Computed values

Within band alignment (HSE06, as a correction to r²SCAN+rVV10), the (110) surface of PrMnO4 in P21/c (against: Si) (remark: about 0.4 eV more on a face of like energy; 4f levels left out) is found to have a HSE06 valence band offset E_v(Si) − E_v(material) for the most stable surface of 1.87 eV.